First-principles data

With r2SCAN+rVV10, we obtain for tetragonal SnMnSr2O6 [I4/m, no. 87] a V/N of 12.0 Å³/atom.

Calculations on orthorhombic ZrHf3CN3 [Pmmm, no. 47] with r²SCAN yield a V/N of 11.9 Å³/atom.

With PET-OMat-S (machine-learned potential), we obtain for tetragonal RbCsH2I4 [I422, no. 97] a V/N of 42.9 Å³/atom.

Calculations on cubic Nb2SrBaO6 [Fm-3m, no. 225] (at 7.5 GPa) with HSE06 yield a V/N of 12.8 Å³/atom.